At the r²SCAN level, AuGa3O6 (space group #10) shows an enthalpy of formation of -1.56 eV per atom.

At the HSE06+D3 level, RhMo2Te4 (space group #1) shows a magnetic moment per atom of 0.00 μB per atom.

At the r2SCAN+U level, NiFe2SiO6 (space group Pna21) shows a density of 4.71 g cm⁻³ and a decomposition energy ΔE_d (compound minus competing phases) of 66 meV per atom.

According to r²SCAN, Cu2TiO5 (space group C2) has a density of 4.91 g cm⁻³, a decomposition energy ΔE_d (compound minus competing phases) of 65 meV per atom and a cohesive energy (E_coh) of 4.91 eV per atom.